Calculated properties

Task: estimate the r2SCAN result for a Ga atom (neighbours O at 1.82, 1.84, 1.86 and 1.86 Å; nearest metal Ga at 2.97 Å; 4.01 Å from the defect) at an O vacancy holding one H (charge 0; as H on metal; the missing O was bonded to 3 Ga; nearest metals Ga at 1.9 Å, Ga at 2.1 Å, Ga at 2.1 Å, Ga at 3.1 Å and Ga at 3.6 Å) in amorphous Ga2O3 (remark: not checked against measurements; a learned potential made the glass; this method's Ga and In couplings were 30 to 70% too small in two measured radicals; the isotropic part lacks core polarization; this form is never the stable one in HSE06).
Answer: a_iso for ⁶⁹Ga 171 MHz, ⁶⁹Ga hyperfine tensor principal component with the smallest absolute value 167 MHz, intermediate-magnitude ⁶⁹Ga A-tensor principal component 167 MHz and largest-magnitude ⁶⁹Ga A-tensor principal component 181 MHz

Q: What does HSE06 on r²SCAN geometries give for a Ga atom (neighbours O at 1.89, 1.90, 1.92 and 2.31 Å; nearest metal Ga at 2.70 Å; 2.25 Å from the defect) with the most spin in its sphere at an O vacancy holding one H (charge 0; as H on metal; the missing O was bonded to 2 Ga and 1 Zn; nearest metals Zn at 1.7 Å, Ga at 1.8 Å, Ga at 2.2 Å, Zn at 3.8 Å and Zn at 3.8 Å) in amorphous Ga-Zn-O with Ga:Zn = 2:1 (remark: not checked against measurements; a learned potential made the glass; the structure isn't a minimum in HSE06; it may ionize in a larger cell; this method's Ga and In couplings were 30 to 70% too small in two measured radicals; the isotropic part lacks core polarization; this form is never the stable one in HSE06)?
A: The a_iso for ⁶⁹Ga is 3387 MHz, the ⁶⁹Ga hyperfine tensor principal component with the smallest absolute value is 3318 MHz, the intermediate-magnitude ⁶⁹Ga A-tensor principal component is 3321 MHz and the largest-magnitude ⁶⁹Ga A-tensor principal component is 3522 MHz.